PET-OMat-S+D3(BJ) (machine-learned potential) gives Sn2PtS4Se2 in Cm (remark: doubtful: it relaxed to a cell whose proportions differ from the given one's by over 8%) a Voigt–Reuss–Hill shear modulus of 27.27 GPa, a Hill-averaged Young's modulus of 67.81 GPa and a polycrystalline Poisson's ratio ν (Hill average) of 0.244.

DFT-PBEsol predicts that a neutral missing titanium atom (Va_Ti) in intermetallic Ti2V2W3 in R-3m (28-atom simulation cell) has an electronic density of states near the Fermi level (within about 0.4 eV) of 1.235 states/eV per atom.